Calculated properties

We ran LAK on a neutral O interstitial in InAlP2 (space group Pmm2) (24-atom cell, from the pure elements) (remark: doubtful: it includes the strain energy of another functional's geometry) and found that its formation energy is -2.15 eV.

When the neutral V_Pt defect in AgCu3Pt (space group I4mm) (45-atom host supercell, chemical potentials taken from the elemental phases) is calculated with PET-OMAD-S (machine-learned potential), the formation energy is 1.47 eV.

We ran GGA-PBEsol on the neutral Nb_Hf defect in C3Hf2Nb (space group P-3m1) (24-atom host supercell, chemical potentials taken from the elemental phases) and found that its formation energy is 0.76 eV.

When a neutral Sc-on-Sr antisite (site 1 of 2) in Sr3ScTa2O9 (space group P-3m1) (30-atom cell, from the pure elements) is calculated with HSE06 (remark: doubtful: it includes the strain energy of another functional's geometry), the formation energy is 3.54 eV.

When a neutral C vacancy (site 2 of 3) in ZrTi7C4 (space group Pm) (36-atom cell, from the pure elements) is calculated with GGA-PBEsol, the formation energy is 2.93 eV.

We ran r²SCAN on a neutral Bi-on-Zr antisite in ZrPd6Bi (space group P4/mmm) (32-atom cell, from the pure elements) and found that its formation energy is 2.80 eV.

When a neutral Sc vacancy (10-fold site) in Sc4CSb2 (space group I4/mmm) (35-atom cell, from the pure elements) is calculated with SCAN+rVV10 (remark: doubtful: it includes the strain energy of another functional's geometry), the formation energy is 1.44 eV.

When the neutral V_Cu defect (site 3 of 4) in Cu7Ir (space group P4/mmm) (supercell of 32 atoms, under copper-rich conditions) is calculated with GGA-PBEsol, the formation energy is 1.55 eV.

When a neutral Pt vacancy (site 3 of 5) in Mg3ScPt12 (space group P4/mmm) (32-atom cell, from the pure elements) is calculated with r²SCAN, the formation energy is 1.87 eV.

We ran r2SCAN+SOC on the neutral V_Au defect (site 3 of 3) in AgAu3Sr2 (space group Cm) (24-atom host supercell, chemical potentials taken from the elemental phases) (remark: doubtful: it includes the strain energy of another functional's geometry) and found that its formation energy is 1.37 eV.

When a neutral P interstitial in Ga2AlNP2 (space group Cm) (36-atom cell, from the pure elements) is calculated with GGA-PBEsol (remark: doubtful: a reported test of magnetic order or of stability may not show what is said of it), the formation energy is -1.82 eV.

When the neutral V_S defect in LaS2Y (space group R-3m) (28-atom host supercell, chemical potentials taken from the elemental phases) is calculated with HSE06 (remark: doubtful: it includes the strain energy of another functional's geometry), the formation energy is 4.67 eV.